[DFT (PBE)] rock-salt magnesium sulfide [Fm-3m]: conduction-band effective mass = 0.34 mₑ
[DFT-LDA] ZnHgS2 [P3m1] (remark: doubtful: the gap is so narrow that the bands may be inverted): conduction-band effective mass = 0.05 mₑ
[DFT (PBE)] Na2In2GeS6 [Cc], +2.25% axial strain in the [100] direction: conduction-band effective mass = 0.29 mₑ
[DFT (PBEsol)] Pd3Nb2Se8 [Pbam]: conduction-band effective mass = 0.48 mₑ
[DFT (PBEsol)] In2Ga2P3As [Pmm2]: conduction-band effective mass = 0.05 mₑ
[vdW-DF-cx] Na3LiS4 [P-3m1]: conduction-band effective mass = 0.66 mₑ
[DFT (PBEsol)] BaSrZr2O6 [P4/mmm], (001) plane strained biaxially by +0.75%: conduction-band effective mass = 0.49 mₑ
[DFT-LDA] In2GaAlO6 [Cm]: conduction-band effective mass = 0.21 mₑ
[PBE+D3(BJ)] Zn2SSe [P-4m2], (110) plane strained biaxially by +0.75%: conduction-band effective mass = 0.14 mₑ
[DFT (PBEsol)] Hf2ZrGeO8 [C222]: conduction-band effective mass = 1.24 mₑ
[DFT (PBE)] K2PbSnBr6 [P4/mmm], constrained to the K2PbSnI6 lattice: conduction-band effective mass = 0.29 mₑ
[DFT (PBE)] AuSbSn2O6 [Pmm2]: conduction-band effective mass = 0.54 mₑ
[DFT-LDA] ilmenite-type zinc metastannate, (0001) plane strained biaxially by +1%: conduction-band effective mass = 0.17 mₑ
[DFT (PBE)] SrPbZrSnO6 [I-4]: conduction-band effective mass = 0.43 mₑ
[LDA (VWN)] MgZnO2 [P4/mmm]: conduction-band effective mass = 0.25 mₑ
[GFN1-xTB (tight binding)] W4SeS7 [Cm], (100) plane strained biaxially by -1.6% (remark: doubtful): conduction-band effective mass = 0.66 mₑ
[DFT (PBE)] GaAl4BN6 [Cm]: conduction-band effective mass = 0.35 mₑ
[r2SCAN meta-GGA] WMoS4, free-standing 2D crystal: conduction-band effective mass = 0.38 mₑ
[DFT (PBE)] Al6N5P [Cm]: conduction-band effective mass = 0.27 mₑ
[r2SCAN+rVV10] NaH2As3O9 [P-1]: conduction-band effective mass = 0.51 mₑ
[rev-vdW-DF2] B2NP [P-6m2], P = 3 GPa: conduction-band effective mass = 0.11 mₑ
[DFT (PBE)] pyrochlore yttrium pyrogermanate [Fd-3m], -1.2% axial strain in the [111] direction: conduction-band effective mass = 0.32 mₑ
[DFT (PBEsol)] PbSbAsO6 [P-31c], (0001) plane strained biaxially by -2.4%: conduction-band effective mass = 0.35 mₑ
[DFT-LDA] Pb2BiTaO6 [Pmm2]: conduction-band effective mass = 0.51 mₑ